Simulation summary

| crystal | symmetry | case | theory | remark | result |
|---|---|---|---|---|---|
| amorphous InGaZnO4 (cooled at 3 K/ps) | - | In atom (bonded to 5 O at 2.05 to 2.30 Å), defect-free, quenched sample 8 | r2SCAN with semicore states | such values missed their lab check, which had only other elements; a learned potential made the glass; the sign means little, as η is near 1 | C_Q(¹¹⁵In) 332 MHz |
| SiO2(0001) (α-quartz, 9.7 geminal silanols/nm²) | - | C atom (in C11H25HfN3; bonded to H, 2 C and Hf; one of 5 alike) of reacted HfCp(NMe2)3 (turned into C11H25HfN3 (with H2 from the slab, on O)), adsorption density 0.70 nm⁻² | HSE06 ΔSCF on r2SCAN+rVV10 geometries | its lab check passed, but had no case like this; other products may be lower | C 1s binding energy (referenced to the vacuum level of the adsorbate-free surface, calibrated to one measured line) 291.09 eV |
| amorphous multicomponent oxide with In, Ga and Zn cations in a mole ratio of 2:1:1 | - | O atom (bonded to 3 In at 2.13 to 2.28 Å), quenched structure 7, no defects | r2SCAN with semicore states | such values missed their lab check; a learned potential made the glass | nuclear quadrupole coupling constant C_Q of ¹⁷O 4.71 MHz |
| Ga-doped layered hexagonal Al0.67Sc0.33N (16.7% of cation sites, layers held flat) | - | on a wurtzite-phase (0001) template at -3% epitaxial strain, single quasirandom Al24Sc16Ga8N48 supercell | r2SCAN+rVV10 | - | average Bader charge of Al 2.51 e; average Bader charge of Sc 1.85 e; average Bader charge of Ga 1.66 e; average Bader charge of N -2.15 e |
| O-site vacancy in amorphous quaternary In–Ga–Zn–O, In:Ga:Zn = 1:1:2 | - | sample mean | HSE06 + transition-state theory with r2SCAN prefactors | a learned potential made the glass; not checked against measurements | log10 of the defect diffusion coefficient in cm²/s at 100 °C, with the Fermi level at the CBM and trapping at charge 0 -19.1; log10 of the defect diffusion coefficient in cm²/s at 200 °C, with the Fermi level at the CBM and trapping at charge 0 -15.2; log10 of the defect diffusion coefficient in cm²/s at 300 °C, with the Fermi level at the CBM and trapping at charge 0 -12.8; log10 of the defect diffusion coefficient in cm²/s at 400 °C, with the Fermi level at the CBM and trapping at charge 0 -11.1 |
| gallium mononitride (GaN) | - | complex formed by a F interstitial and a Mg dopant on a Ga site (F_{i}–Mg_{Ga}), ground-state configuration in each charge state | DFT-r2SCAN | not checked against measurements | lowest diagonal component of the elastic dipole tensor in its principal axes, for charge state -2 and a Fermi level at the valence band edge (positive if it swells the crystal) 11.8 eV; elastic dipole P_mid (intermediate eigenvalue, positive for outward expansion of the crystal), charge -2, EF = VBM 12.6 eV; largest elastic dipole eigenvalue at charge -2, Fermi energy at the valence-band maximum (positive if the lattice expands) 18.1 eV |
| CoCl2 surface with (10-14) orientation | - | reaction Co* + 2 Cl* → Co vacancy + CoCl2(g) at a top Co atom (originally bonded to 5 Cl), A = 1.49 nm² per surface cell | HSE06-D3(BJ)//r2SCAN+rVV10 | not checked against measurements | energy to desorb the etch product 3.03 eV |
| aluminium nitride (AlN) | - | C dopant on a N site (CN), charge state 0, 1 unpaired electron, defect density 1e20 cm⁻³, isotropic average | r2SCAN + T-matrix and Boltzmann transport | this method missed its lab check; leaves out scattering by the defect's spin or reorientation | 300 K lattice thermal conductivity with phonon MFPs boundary-limited to 20 nm 30.0 W/(m·K); 300 K lattice thermal conductivity with phonon MFPs boundary-limited to 100 nm 62.5 W/(m·K); 300 K lattice thermal conductivity with phonon MFPs boundary-limited to 1000 nm 92.6 W/(m·K) |
| pristine Cu(111) | - | reaction [C4H9S]* + HfCl4 → Cl* + [C4H9S]HfCl3 at a full inhibitor layer of butanethiol (bound by BuSH → C4H9S* + ½ H2; 6.1 per nm²), less one molecule per cell,, slab cell with a surface area of 1.48 nm² | r2SCAN+rVV10 | not checked against measurements; the separated products may be too high | ΔEr for non-interacting reactants going to non-interacting products 0.91 eV |
| the gas-phase ion-pair formation e⁻ + PbMe2 → PbMe⁺ + CH3⁻ + e⁻ | - | - | ωB97M-V//ωB97X-D3(BJ) | not checked against measurements | thermochemical threshold Eth(0 K) 8.56 eV |
| non-crystalline In-Ga oxide of metal composition In:Ga = 3:1 | - | random atom, no defects | LAK ΔSCF on r2SCAN geometries | not checked against measurements; a learned potential made the glass | Ga 2p XPS binding-energy shift from the element's mean in the defect-free film (8-site average) -0.08 eV; Ga 2p core-level binding energy shift relative to the Ga average in the defect-free film (minimum over 8 sites) -0.37 eV; Ga 2p BE shift vs. the defect-free film's Ga mean (highest of 8 sites) 0.29 eV; Ga 2p binding energy shift scatter (1σ, 8 sites) 0.23 eV; Ga 2p XPS binding-energy shift from the element's average in the defect-free film (mean over the 5 sites 4-fold coordinated by O) -0.03 eV; Ga 2p XPS binding-energy shift from the element's average in the defect-free film (mean over the 3 sites 5-fold coordinated by O) -0.16 eV |
| rutile TiO2 supercell (8 formula units) containing 2 interstitial H plus 1 Ca substituting for Ti | - | single-domain Cm phase, lowest-energy configuration sampled, clamped at its stress-free lattice, 0 K, parent rutile axes ordered a ≤ b | DFT (LDA) | the same calculation in r2SCAN+rVV10 missed its lab check; undoped rutile TiO2 comes out much too soft | mean static relative permittivity 57.0; zero-frequency relative permittivity along a 52.9; εb(0) 69.9; εc(0) 48.2 |
| gaseous SnEt2⁻ | - | doublet, anion of: diethyltin | ωB97X-D3(BJ) | - | ZPE 3.476 eV |
| monoclinic zirconium(IV) oxide | P21/c | Se dopant on an O site (SeO), 4e Wyckoff site, 3 Zr + 1 O neighbours, mean distance 2.21 Å, chemical potentials set to the elemental phases | DFT-HSE06 | an unsure finite-size correction; not checked against measurements | E_f(q = +6, EF = E_VBM) -4.25 eV |
| pristine Mo(110) | - | reaction MoCp2H2 → C10H11Mo* + H* (by C-H scission; MoCp2H2 = bis(cyclopentadienyl)dihydridomolybdenum) at a full inhibitor layer of (dimethylamino)trimethylsilane (bound by SiMe3(NMe2) → SiC5H14N* + ½ H2; 2.0 per nm²), slab cell with a surface area of 1.54 nm² | optB88-vdW//r2SCAN+rVV10 | not checked against measurements; the inhibitors move aside, over an unknown barrier; the top may be a constrained point on the way into the layer | TS energy relative to separated reactants -0.12 eV; ΔETS = ETS(with inhibitor) − ETS(without inhibitor), best site on each surface 2.43 eV |
| pristine W(110) | - | reaction HfCp(OMe)3 → Hf(C5H5)(OMe)2* + OMe* (HfCp(OMe)3 = (cyclopentadienyl)trimethoxohafnium) at a full inhibitor layer of butanethiol (bound by BuSH → C4H9* + S* + ½ H2; 2.7 per nm²), slab cell with a surface area of 1.48 nm² | r2SCAN+rVV10 | not checked against measurements; the inhibitors move aside, over an unknown barrier | reaction energy from the separated reactants to the adsorbed products 0.36 eV |
| β-Si3N4(0001) with 6.0 OH and 6.0 NH per nm² | - | reaction O-[C3H9Si]* + HfCl4 → O-HfCl3* + [C3H9Si]Cl at a full inhibitor layer of (dimethylamino)trimethylsilane (bound by SiMe3(NMe2) + H* → SiC3H9* + C2H7N; 2.0 per nm²), less one molecule per cell,, 1.50 nm² cell | optB88-vdW//r2SCAN+rVV10 | not checked against measurements; the slab has a lower form | TS energy relative to separated reactants 1.55 eV; transition-state energy relative to the adsorbed state 3.45 eV; reaction energy from the separated reactants to the adsorbed products -0.22 eV; ΔEr for non-interacting reactants going to non-interacting products 0.55 eV |
| cubic Y2O3 | Ia-3 | N migration by the vacancy mechanism, path: the lowest for long-range travel, on O's site, paired with a vacancy of O, charge +1 | DFT-PBEsol | a rival form or path lies close; not checked against measurements | lowest principal value of the elastic dipole difference, saddle point minus orientation-averaged ground state (positive = expansive) -0.6 eV; intermediate principal component of the activation elastic dipole, saddle point minus orientation-averaged ground state (positive if it expands the crystal) 4.3 eV; max. principal value of the migration dipole tensor, transition state minus orientational average of the ground state (> 0 for expansion) 8.8 eV |
| gas-phase reaction Al(CH3CH(CH2)CH3)2(iPr-amd) → Al(CH3CH(CH2)CH3)(iPr-amd)(CH3) + CH3CHCH2 | - | iPr-amd: N,N'-diisopropylacetamidinate | optB88-vdW//PBE0-D3(BJ) | the same calculation in ωB97M-V missed its lab check on main-group barriers | enthalpy of activation at 298 K for a single step 210.0 kJ/mol |
| cleavage of the AlBr2–Cl bond in gas-phase AlClBr2 | - | - | r2SCAN-D4//ωB97X-D3(BJ) | not checked against measurements | BDE at 0 K 4.79 eV |
| antipolar o-ZrO2 (Pbca) doped with 3.12 cat.% Ga and with F on 1.56% of the anion sites | - | zero pressure, one Zr31GaO63F SQS | DFT-PBEsol | not checked against measurements | smallest of the three pseudocubic lattice parameters 5.017 Å; median of the three pseudocubic lattice parameters 5.067 Å; largest pseudocubic lattice parameter 5.244 Å |
| non-crystalline Ga-Zn oxide of metal composition Ga:Zn = 1:5 | - | Zn atom (bonded to 3 O; to 4 O without the defect; 1.71 Å from the defect) at an O vacancy (charge 0; the missing O was bonded to 1 Ga and 2 Zn; nearest metals Ga at 1.6 Å, Zn at 1.6 Å, Zn at 1.7 Å, Zn at 3.2 Å and Ga at 3.3 Å) | DFT-r2SCAN | not checked against measurements; a learned potential made the glass; with the core hole its sign may differ | initial-state chemical shift of the Zn 1s binding energy from its mean in the defect-free film 0.66 eV; Zn 1s binding energy shift in the initial-state approximation, relative to the same atom without the defect 1.08 eV |
| non-crystalline In-Zn oxide of metal composition In:Zn = 2:1 | - | O atom (bonded to 4 In; 3.46 Å from the defect) at an O vacancy holding one H (charge +1; as H on metal; the missing O was bonded to 3 In; nearest metals In at 2.0 Å, In at 2.1 Å, In at 2.8 Å, In at 3.3 Å and In at 3.7 Å) | DFT-r2SCAN | such values missed their lab check; a learned potential made the glass | nuclear quadrupole coupling constant C_Q of ¹⁷O -2.13 MHz; asymmetry parameter of the nuclear quadrupole interaction 0.39 |
| bulk Si (Fd-3m) containing B_Si defects at a site fraction of 0.781% (3.9×10²⁰ cm⁻³) | - | neutral dopants arranged periodically, fixed undoped r2SCAN cell, without spin-orbit interaction | TASK on r2SCAN geometries | the same calculation in HSE06 missed its lab check | calculated change in Eg with doping (host-like valence edge to host-like conduction edge) -0.013 eV |